Calculated properties

Crystal	System	Theory	Remark	Result
amorphous SiO2 film surface with an areal OH density of 4.1/nm²	reaction O-H* + Ru(EtCp)2 → O-Ru(EtCp)* + EtCpH (Ru(EtCp)2 = bis(ethylcyclopentadienyl)ruthenium) at a full inhibitor layer of hexamethyldisilazane (bound by SiMe3(NHSiMe3) + H* → SiC3H9* + SiC3H11N; 2.8 per nm²), simulation cell cross-section 1.45 nm²	ωB97M-V//r2SCAN+rVV10	not checked against measurements; from a constrained structure, not a true saddle; one patch of a glass that a learned potential made; the slab has a lower form	transition-state level, with the zero of energy at the separated reactants 5.08 eV; activation barrier from the adsorbed state 5.83 eV
a-Si3N4 surface bearing 4.3 NH2 groups and 4.3 NH groups per nm²	reaction [C11H19O2]* + Ru(tmm)(CO)3 → [C11H19O2]Ru(tmm)(CO)2* + CO (Ru(tmm)(CO)3 = tricarbonyl(trimethylenemethane)ruthenium) at a full inhibitor layer of 2,2,6,6-tetramethyl-3,5-heptanedione (enol) (bound by Hthd + NH2* → C11H19O2* + NH3; 1.7 per nm²), simulation cell cross-section 1.16 nm²	r2SCAN+rVV10	not checked against measurements; an unconfirmed saddle; its edge-sharing tetrahedra may be unusually reactive; one patch of a glass that a learned potential made; the slab has a lower form	transition-state level, with the zero of energy at the separated reactants 2.06 eV; activation barrier from the adsorbed state 2.58 eV
bare Ru(0001) surface	reaction [S]* + Hf(NMe2)4 → NMe2* + [S]Hf(NMe2)3* (Hf(NMe2)4 = tetrakis(dimethylamido)hafnium) at a full inhibitor layer of benzenethiol (bound by PhSH → C6H5* + S* + ½ H2; 1.9 per nm²), simulation cell cross-section 1.57 nm²	optB88-vdW//r2SCAN+rVV10	not checked against measurements; from a constrained structure, not a true saddle	transition-state level, with the zero of energy at the separated reactants 0.40 eV; activation barrier from the adsorbed state 1.42 eV
bare W(110) surface	reaction HfI4 → HfI3* + I* at a full inhibitor layer of (dimethylamino)trimethylsilane (bound by SiMe3(NMe2) → SiC5H14N* + ½ H2; 2.0 per nm²), simulation cell cross-section 1.48 nm²	optB88-vdW//r2SCAN+rVV10	not checked against measurements; the inhibitors move aside, over an unknown barrier; the top may be a constrained point on the way into the layer	transition-state level, with the zero of energy at the separated reactants -0.49 eV; change in transition-state energy on inhibition, inhibited minus uninhibited, most favourable site on each surface 3.98 eV
amorphous Al2O3 film surface with an areal OH density of 7.2/nm²	reaction [C2H3O2]* + Mo(MeCp)(CO)2(NO) → [C2H3O2]Mo(MeCp)(CO)(NO)* + CO (Mo(MeCp)(CO)2(NO) = dicarbonyl(methylcyclopentadienyl)(nitrosyl)molybdenum) at a full inhibitor layer of acetic acid (bound by AcOH + OH* → C2H3O2* + H2O; 5.4 per nm²), less one molecule per cell,, simulation cell cross-section 1.11 nm²	ωB97M-V//r2SCAN+rVV10	not checked against measurements; an unconfirmed saddle; one patch of a glass that a learned potential made; the reference layer relaxed to a lower form; the slab has a lower form	transition-state level, with the zero of energy at the separated reactants 0.89 eV; activation barrier from the adsorbed state 1.95 eV
amorphous HfO2 with 6.7 F per nm²	reaction BuSH → SBu* + H* (by S-H scission; BuSH = butanethiol), 1.19 nm² cell	optB88-vdW//r2SCAN+rVV10	r2SCAN+rVV10 missed its lab check on barriers; one patch of a glass that a learned potential made; the slab has a lower form	transition-state level, with the zero of energy at the separated reactants -0.51 eV